Calculated properties

Within r2SCAN meta-GGA, cleavage fracture on a (100) plane decorated with Pt_Ti substitutional defects in TiN (Fm-3m) (Pt coverage 2.79 nm⁻², i.e. 1 per 4 surface primitive cells, neutral supercell, 2.12 Å interplanar spacing at the cut, both fracture faces terminated by Ti and N) is found to have a tensile stress across the cleavage plane when rigidly opened by 2.2 Å of 3.20 GPa.

Within r2SCAN meta-GGA, cleavage through a sheet of Bi on Cu sites in the (111) plane of Cu (Fm-3m) (9.04 Bi per nm² or 1 per 2 primitive cells of the plane, neutral cell, cut between atomic planes 2.06 Å apart) (remark: the guests by themselves already part the crystal) is found to have a tensile stress across the cleavage plane when rigidly opened by 0.25 Å of 4.76 GPa, a tensile stress across the cleavage plane when rigidly opened by 0.45 Å of 6.08 GPa, a tensile stress across the cleavage plane when rigidly opened by 0.51 Å of 6.07 GPa, a tensile stress across the cleavage plane when rigidly opened by 0.65 Å of 5.94 GPa, a tensile stress across the cleavage plane when rigidly opened by 0.9 Å of 5.34 GPa and a tensile stress across the cleavage plane when rigidly opened by 1.4 Å of 3.30 GPa.

Cleavage fracture on a (0001) plane decorated with Au_Ru substitutional defects in Ru (P6_3/mmc) (Γ_Au = 3.95 nm⁻² (1 per 4 primitive 2D cells), cell charge q = 0, cleaved between atomic planes spaced by 2.13 Å) was studied in r2SCAN meta-GGA, where its tensile stress across the cleavage plane when rigidly opened by 2.2 Å equals 6.02 GPa.

Cleavage along a (111) plane decorated with Li interstitials in C (Fd-3m) (Γ_Li = 4.56 nm⁻² (1 per 4 primitive 2D cells), cell charge q = 0, cleaved between atomic planes spaced by 1.54 Å) was studied in r2SCAN meta-GGA, where its tensile stress across the cleavage plane when rigidly opened by 2.2 Å equals 3.88 GPa.

Within r2SCAN meta-GGA, (111) cleavage of BAs (F-43m) (cleaved between atomic layers 2.07 Å apart, one surface B-terminated and the other As-terminated) is found to have a tensile stress across the cleavage plane when rigidly opened by 1.05 Å of 25.8 GPa, a tensile stress across the cleavage plane when rigidly opened by 1.4 Å of 16.8 GPa, a tensile stress across the cleavage plane when rigidly opened by 1.9 Å of 7.29 GPa, a tensile stress across the cleavage plane when rigidly opened by 2.6 Å of 1.54 GPa and a tensile stress across the cleavage plane when rigidly opened by 3.6 Å of 0.18 GPa.

Within r2SCAN meta-GGA, (10-10) cleavage of SiC (P6_3mc) (wurtzite phase, interplanar distance 1.77 Å at the cut, each surface terminated by Si and C) is found to have a tensile stress across the cleavage plane when rigidly opened by 0.15 Å of 33.0 GPa, a tensile stress across the cleavage plane when rigidly opened by 0.3 Å of 48.6 GPa, a tensile stress across the cleavage plane when rigidly opened by 0.45 Å of 54.2 GPa, a tensile stress across the cleavage plane when rigidly opened by 0.52 Å of 54.7 GPa, a tensile stress across the cleavage plane when rigidly opened by 0.6 Å of 54.1 GPa and a tensile stress across the cleavage plane when rigidly opened by 0.8 Å of 49.2 GPa.

Within r2SCAN meta-GGA, cleavage on the (210) plane of LiF (Fm-3m) (cut between atomic planes 0.89 Å apart, with Li and F outermost on both sides) is found to have a tensile stress across the cleavage plane when rigidly opened by 0.15 Å of 7.78 GPa, a tensile stress across the cleavage plane when rigidly opened by 0.3 Å of 11.3 GPa, a tensile stress across the cleavage plane when rigidly opened by 0.45 Å of 12.5 GPa, a tensile stress across the cleavage plane when rigidly opened by 0.51 Å of 12.3 GPa, a tensile stress across the cleavage plane when rigidly opened by 0.6 Å of 12.4 GPa and a tensile stress across the cleavage plane when rigidly opened by 0.8 Å of 10.8 GPa.

Within r2SCAN meta-GGA, (0001) cleavage of CrSi2 (P6_222) (C40 structure, cleaved between layers 2.10 Å apart, both surfaces terminated by Cr and Si) is found to have a tensile stress across the cleavage plane when rigidly opened by 1.4 Å of 4.91 GPa, a tensile stress across the cleavage plane when rigidly opened by 1.9 Å of 2.47 GPa, a tensile stress across the cleavage plane when rigidly opened by 2.6 Å of 1.40 GPa and a tensile stress across the cleavage plane when rigidly opened by 3.6 Å of 0.42 GPa.

(100) cleavage of SrO (Fm-3m) (cleavage across an interplanar gap of 2.58 Å, exposing Sr and O atoms on each side) was studied in r2SCAN meta-GGA, where its tensile stress across the cleavage plane when rigidly opened by 1.4 Å equals 4.24 GPa, its tensile stress across the cleavage plane when rigidly opened by 1.9 Å equals 2.21 GPa, its tensile stress across the cleavage plane when rigidly opened by 2.6 Å equals 0.80 GPa and its tensile stress across the cleavage plane when rigidly opened by 3.6 Å equals 0.12 GPa.

(11-20) cleavage of TaN (P-62m) (ε phase, cleaved between planes 1.58 Å apart, N-terminated on one face and Ta-terminated on the other) was studied in r2SCAN meta-GGA (remark: r2SCAN probably overstates the clean faces' magnetism), where its tensile stress across the cleavage plane when rigidly opened by 1.05 Å equals 34.7 GPa, its tensile stress across the cleavage plane when rigidly opened by 1.4 Å equals 18.4 GPa, its tensile stress across the cleavage plane when rigidly opened by 1.9 Å equals 5.95 GPa, its tensile stress across the cleavage plane when rigidly opened by 2.6 Å equals 1.95 GPa and its tensile stress across the cleavage plane when rigidly opened by 3.6 Å equals 0.58 GPa.

Within r2SCAN meta-GGA, (110) cleavage of CoAl (Pm-3m) (cleavage across an interplanar gap of 1.99 Å, exposing Co and Al atoms on each side) (remark: alternating moments, which are left out, would lower it) is found to have a tensile stress across the cleavage plane when rigidly opened by 0.15 Å of 21.2 GPa, a tensile stress across the cleavage plane when rigidly opened by 0.3 Å of 32.8 GPa, a tensile stress across the cleavage plane when rigidly opened by 0.45 Å of 37.5 GPa, a tensile stress across the cleavage plane when rigidly opened by 0.53 Å of 38.1 GPa, a tensile stress across the cleavage plane when rigidly opened by 0.6 Å of 37.7 GPa and a tensile stress across the cleavage plane when rigidly opened by 0.8 Å of 34.3 GPa.

Cleavage along a (111) plane decorated with H interstitials in Rh (Fm-3m) (15.99 H atoms/nm² (1 per primitive in-plane cell), charge-neutral supercell, cleaved between atomic layers 2.19 Å apart) was studied in r2SCAN meta-GGA, where its tensile stress across the cleavage plane when rigidly opened by 0.25 Å equals 22.3 GPa, its tensile stress across the cleavage plane when rigidly opened by 0.45 Å equals 25.3 GPa, its tensile stress across the cleavage plane when rigidly opened by 0.65 Å equals 23.0 GPa, its tensile stress across the cleavage plane when rigidly opened by 0.9 Å equals 17.6 GPa, its tensile stress across the cleavage plane when rigidly opened by 1.4 Å equals 8.55 GPa and its tensile stress across the cleavage plane when rigidly opened by 2.2 Å equals 2.78 GPa.